Simulation summary

- PdNi7 (C2/m): EAM (force field) (remark: without LO-TO splitting) maximum zone-center phonon frequency (no LO-TO splitting) 308 cm-1
- hexagonal ZrWC2 (#187), +2% biaxial strain parallel to (0001): PET-OMat-S (machine-learned potential) lowest ω_opt(Γ) (< 0 if imaginary) 128.5 cm-1